Calculations on the elementary step CH3OH* + * → CH3* + OH* on Ir(111) with harmonic transition-state theory on r2SCAN+rVV10//rev-vdW-DF2 (remark: the same calculation in rev-vdW-DF2 missed its lab check on barriers) yield a log10 of the forward rate constant in s⁻¹ (200 °C) of -10.3, a log10 of the forward rate constant in s⁻¹ (300 °C) of -6.2, a log10 of the forward rate constant in s⁻¹ (400 °C) of -3.2, a log10 of the backward rate constant in s⁻¹ (300 °C, per site at unit coverages) of -7.9 and a log10 of the reaction probability per collision from the gas (300 °C) of -15.1.
With DD-RSH-CAM, we obtain for interstitial Si in GaAl7N8 (Cm) (an ordered alloy) (remark: a lower state may be missing; this method missed its lab check) a transition level above valence band (-1/-2) of 5.05 eV and a transition level below conduction band (-1/-2) of 0.93 eV.
With r2SCAN-D4//ωB97X-D3(BJ), we obtain for the gas-phase dissociative electron attachment e⁻ + TiCl4(SMe2) → TiCl3(SMe2) + Cl⁻ (remark: not checked against measurements) a thermochemical threshold energy at 0 K of 0.03 eV.
With r2SCAN meta-GGA, we obtain for Si_In-O_i in cubic indium(III) oxide (energetically preferred configuration in each charge state) (remark: one charge would lose its carrier to a band; not checked against measurements) a transition level above valence band (+2/+1) of 0.00 eV, a pressure coefficient of the transition level's height above the valence band (+2/+1) of -5 meV/GPa and a pressure coefficient of the transition level's depth below the conduction band (+2/+1) of 39 meV/GPa.
Calculations on the elementary step CH3NH2* + * → CH3* + NH2* on Ru(0001) with optB88-vdW//rev-vdW-DF2 (remark: the same calculation in rev-vdW-DF2 missed its lab check) yield an activation barrier from the adsorbed reactant of 2.02 eV and an energy of the transition state relative to the gas-phase reactant of 0.64 eV.
Calculations on the exit-channel complex of the gas-phase NbCl5 + SiH3 → NbCl4 + SiH3Cl abstraction (spin doublet) with PW6B95-D3(BJ)//ωB97X-D3(BJ) (remark: not checked against measurements) yield an enthalpy at 298 K relative to the separated reactants of -193.0 kJ/mol.
Calculations on a Ga atom (bonded to 4 O; 2.08 Å from the defect) at an O vacancy (charge +2; the missing O was bonded to 1 In, 2 Ga and 1 Zn; nearest metals Ga at 2.1 Å, Ga at 2.2 Å, In at 2.5 Å, Zn at 2.8 Å and Ga at 3.7 Å) in low-density non-crystalline InGaZnO4 (mass density 5.53 g/cm³) with r2SCAN meta-GGA (remark: such values missed their lab check; a learned potential made the glass) yield a quadrupole coupling C_Q of ⁷¹Ga of 24.6 MHz and a field-gradient asymmetry η of 0.41.
With PBEsol (partly with r2SCAN force constants) + T-matrix and Boltzmann transport, we obtain for Cl_C in 4H-silicon carbide (P6_3mc) (4H, hex. C site, net charge +3, 1E+20 defects/cc, excl. free-carrier scattering, orientation avg.) (remark: the same calculation in r2SCAN missed its lab check on dopants that give free carriers; the defect's scattering is probably a little low; from a small supercell, whose images affect the defect strongly) a lattice thermal conductivity at 300 K (with only the defect's force-constant change) of 252 W/(m K).
Calculations on the reaction MoH2* → MoH* + H* on Mo/N-terminated β-Mo2N(001) with r2SCAN+rVV10//rev-vdW-DF2 (remark: the same calculation in rev-vdW-DF2 missed its lab check) yield an activation barrier from the adsorbed reactant of 0.78 eV.
Calculations on the aqueous reaction in which the HO2⁻ anion oxidizes the germanium–silicon bond of the SiGe model cluster Ge(SiH3)(OH)2-SiH3 (1 further explicit water, etchant at 1 mol/L, multistep oxidation) with r2SCAN-D4/SMD//B3LYP-D4 (remark: this method missed its lab check; with so few waters the separated reactants lie too high, so the etchant seems too reactive) yield a Gibbs energy of the reactant complex relative to the separated reactants (25 °C) of -4.0 kJ/mol, a Gibbs energy of the first transition state relative to the separated reactants (Si-O forms, 25 °C) of 7.8 kJ/mol, a Gibbs energy of the first intermediate relative to the separated reactants (with the bond whole, 25 °C) of -20.7 kJ/mol, a Gibbs energy of the second intermediate relative to the separated reactants (with the bond broken and nothing in its place, 25 °C) of -26.4 kJ/mol, a Gibbs energy of the third transition state relative to the separated reactants (Ge-O forms and O-O breaks, 25 °C) of -10.5 kJ/mol and a Gibbs energy of the product complex relative to the separated reactants (25 °C) of -465.2 kJ/mol.
With B3LYP-D4/C-PCM, we obtain for NH2O⁻-mediated Si–O bond scission in the SiO2 model cluster SiF3-OSiH3 in water (plus 3 explicit H2O, etchant conc. 1 M, proceeding associatively) (remark: this method missed its lab check) a Gibbs energy rise at 25 °C (between the two points that set ωB97M-V's barrier) of 54.2 kJ/mol.
Calculations on Co on Zn's site in wurtzite ZnO (P63mc) (charge +1, spin 2, about Cs symmetry, nucleus: O with 4 Zn at 1.95 to 1.98 Å, 4.96 Å from the atom with the most spin, mean of 3 alike) with DD-PBE0 on HSE06 geometries yield an isotropic ¹⁷O hyperfine coupling a of -0.36 MHz, an axial ¹⁷O hyperfine coupling b (A∥ = a + 2b) of -0.26 MHz, a quadrupole coupling eQVzz/h of ¹⁷O of -0.38 MHz and a net spin on the atom (in its Voronoi cell) of 0.004 electrons.
With r2SCAN meta-GGA, we obtain for O-vacancy defect near the interface of an amorphous Al2O3 film on amorphous InGaZn4O7 (at a depth of 1.9 Å in amorphous Al2O3 from interface 1, 4-fold coordinated by Al, EF = E_VBM of a-InGaZn4O7, relative to molecular O2) (remark: one site in one model; not converged with the cell's size; a lower structure may be missing; not checked against measurements) a formation energy (charge +2) of 0.12 eV.
Calculations on an isolated pair of neutral S and Ga atoms (lowest electronic state found, positive if the Ga end is positive) with scalar-relativistic r2SCAN yield a dipole moment (1.1 Å apart) of 0.02 D, a dipole moment (1.2 Å apart) of 0.28 D, a dipole moment (1.3 Å apart) of 0.60 D, a dipole moment (1.4 Å apart) of 0.94 D, a dipole moment (1.5 Å apart) of 1.31 D and a dipole moment (1.6 Å apart) of 1.67 D.
With optB88-vdW//r2SCAN+rVV10, we obtain for an inhibitor layer of butyl(dimethylamino)dimethylsilane (bound by SiMe2(nBu)(NMe2) → SiC8H20N* + ½ H2) on pristine Mo(110) (1.54 nm² periodic slab model) (remark: r2SCAN+rVV10 missed its lab check on layers' densities and losses) a reaction energy per added molecule (from 0 to 0.7 per nm²) of -1.74 eV, a reaction energy per added molecule (from 0.7 to 1.3 per nm²) of -1.70 eV and a reaction energy per added molecule (from 1.3 to 2 per nm²) of -0.84 eV.
Calculations on the reaction MoF5* + Si* → MoF4* + SiF* on Si-terminated hexagonal MoSi2(10-11) with harmonic transition-state theory on optB88-vdW//rev-vdW-DF2 (remark: the same calculation in rev-vdW-DF2 missed its lab check on barriers; the surface itself rearranges; further bonds break past the saddle) yield a log10 of the forward rate constant in s⁻¹ (200 °C, per site at unit coverages) of 4.0, a log10 of the forward rate constant in s⁻¹ (300 °C, per site at unit coverages) of 5.7, a log10 of the forward rate constant in s⁻¹ (400 °C, per site at unit coverages) of 6.8 and a log10 of the backward rate constant in s⁻¹ (300 °C, per site at unit coverages) of -0.1.
With ωB97M-V//ωB97X-D3(BJ), we obtain for electron-impact dissociative attachment of NbOCl gas forming NbO and Cl⁻ (remark: not checked against measurements) a thermochemical threshold energy at 0 K of 0.98 eV.
Calculations on LiPd (P-6m2) (r2SCAN structure) with LAK yield a mean Fermi velocity of 9.90 ×10⁵ m/s.
With LC-ωPBE, we obtain for a near-interface Ge dangling bond with three Ge back-bonds at GeO2/Ge(001) (1.5 Å into the Ge from interface 2, total charge 0, reaction: Ge• + HF → Ge-F + H) (remark: one path at one site in one model; the released atom ends up bonded, not free; more than one step, with one saddle converged; not checked against measurements) an energy of the transition state relative to the neutral dangling bond alone and HF in the gas of 1.19 eV.
Calculations on CNC adsorbed on Ni(111) with RPBE//rev-vdW-DF2 (remark: the same calculation in rev-vdW-DF2 missed its lab check) yield a formation energy (against CH4(g), NH3(g) and H2(g)) of 5.55 eV.
Calculations on an O atom (neighbours Ga at 1.88 Å (which has 3 O), In at 2.12 Å (6 O), In at 2.17 Å (6 O); 3.1 Å from the defect) at an O vacancy (charge 0; the missing O was bonded to 1 In and 2 Ga; nearest metals Ga at 1.5 Å, Ga at 1.6 Å, In at 2.3 Å, In at 3.5 Å and Ga at 3.6 Å) in amorphous ternary oxide containing indium and gallium in a mole ratio of 1 to 1 with r2SCAN ΔSCF (remark: not checked against measurements; a learned potential made the glass; includes a lasting rearrangement of the glass) yield a core-level O 1s binding-energy shift (relative to its element's mean in the defect-free film) of -0.45 eV.
Calculations on iodine transfer from adsorbed SiCl2I2 to the Si-terminated TiSi(210) surface (b < c < a setting) to form adsorbed SiCl2I with harmonic transition-state theory on optB88-vdW//rev-vdW-DF2 (remark: the same calculation in rev-vdW-DF2 missed its lab check on barriers; the barrier may be too low, as DFT didn't follow the whole path; it probably has a faster way to split) yield a log10 of the backward rate constant in s⁻¹ (300 °C, per site at unit coverages) of 5.1 and a log10 of the reaction probability per collision from the gas (300 °C) of 0.0.
Calculations on the exchange reaction CuCl(g) + Zn(C2H5)2(g) → Cu(C2H5)(g) + Zn(C2H5)Cl(g) with ωB97X-D3(BJ) yield a reaction entropy at 298 K and 1 bar of 7.0 J/(mol K) and a zero-point contribution to the reaction enthalpy of 0.9 kJ/mol.
Calculations on wurtzite AlN with compensating vacancies on 4.17% of the cation sites and compensating vacancies on 4.17% of the N sites (stress-free, Al46N46 cell, single domain) with r2SCAN meta-GGA yield a piezoelectric constant e33 of 1.46 C/m², a piezoelectric constant e31 of -0.54 C/m², a piezoelectric constant e15 of -0.23 C/m² and a piezoelectric constant e31,f of a clamped film of -0.99 C/m².
Calculations on polar Pca2₁ HfO2 containing Y on 6.25% of cation sites together with compensating O-site vacancies on 1.56% of O sites (coherently strained (111) film, +1% biaxial, disorder represented by one Hf30Y2O63 quasirandom cell, single ferroelectric domain, 1-axis long, 3-axis parallel to the fluorite-referenced polarization) with r2SCAN+rVV10 (remark: not checked against measurements) yield an elastic constant C44 of 89 GPa, an elastic constant C55 of 78 GPa and an elastic constant C66 of 118 GPa.
With r2SCAN with spin–orbit coupling, we obtain for Ga3Ni5Sn2 (Cmcm) (crystal structure from r2SCAN, cell edges a, c, b in order of increasing length) a ballistic conductance per area (across the (001) plane) of 0.442 ×10¹⁵ S/m², a ballistic conductance per area (across the (100) plane) of 0.697 ×10¹⁵ S/m², a ballistic conductance per area (across the (010) plane) of 0.495 ×10¹⁵ S/m², a ballistic conductance per area (across the (110) plane) of 0.697 ×10¹⁵ S/m², a ballistic conductance per area (across the (101) plane) of 0.687 ×10¹⁵ S/m² and a ballistic conductance per area (across the (011) plane) of 0.486 ×10¹⁵ S/m².
Calculations on the removal of one surface atom as GeI4(g) on Ge(111) with top-site H termination (one H per top Ge atom) and 4.8 I per nm² substituted for H (in-plane supercell area: 1.25 nm2) with RPBE//r2SCAN+rVV10 (remark: not checked against measurements; an upper bound) yield a removal energy (at the easiest site found, with any ligands taken from the surface) of 2.66 eV.
With ωB97M-V//ωB97X-D3(BJ), we obtain for the gas-phase dissociation SiMe2(NMe2)2⁺ → SiMe(NMe2)2 + CH3⁺ (remark: not checked against measurements) a dissociation energy at 0 K of 6.43 eV.
Calculations on gaseous FeO(OH)2 (name: dihydroxooxoiron) with binary-encounter-Bethe (BEB) theory on Hartree-Fock orbitals with an ωB97M-V threshold (remark: not checked against measurements; its ionization threshold is unsure; Hartree-Fock's electronic state may differ from DFT's) yield a total electron-impact ionization cross section at 100 eV of 7.44 Å², a total electron-impact ionization cross section at 200 eV of 6.69 Å², a total electron-impact ionization cross section at 500 eV of 4.39 Å² and a total electron-impact ionization cross section at 1000 eV of 2.80 Å².
Calculations on Ti-site-substituted SrTiO3 in the perovskite structure (1 Hf per 4 f.u.) ((001) film commensurately strained to SrVO3, P4 symmetry, pseudocubic coordinates with a ≤ b) with DFT (PBEsol) (remark: not checked against measurements; for one orientation of the dopants) yield a lattice constant a of 3.811 Å, a lattice constant b of 3.811 Å, a lattice constant c of 4.081 Å, a volume per formula unit of 59.26 Å³ and a mean bond angle at the anions that join octahedra of 165.4 degrees.
With r2SCAN+rVV10//rev-vdW-DF2, we obtain for the reaction 3 Rh(Me-amd)(CO)2(g) + 4 SiH4(g) → Rh3Si4(s) + 3 CH3NCCH2(g) + 3 HCN(g) + 6 CO(g) + 25/2 H2(g) (Me-amd: N,N'-dimethylacetamidinate) (remark: this method missed its lab check, putting depositions too far uphill) an electronic reaction energy of 9.24 eV, a reaction free energy with each gas at 1 bar (200 °C) of -3.68 eV, a reaction free energy with each gas at 1 bar (300 °C) of -5.95 eV and a reaction free energy with each gas at 1 bar (400 °C) of -8.25 eV.
Calculations on a vacuum-separated Hf0.5Zr0.5O2 (110) slab containing 6 cation planes and constructed from the tetragonal structure (space group P42/nmc) (2 NH-for-O substitution(s) per 26 Å² surface cell on each side, layer-by-layer Hf/Zr ordering, indices of the 3.6 × 3.6 × 5.2 Å bulk cell) with one-shot HSE06 on r2SCAN+rVV10 orbitals and geometries (remark: not checked against measurements) yield an energy of the crystal that it was cut from relative to the bulk monoclinic (P21/c) phase of 125.9 meV per cation.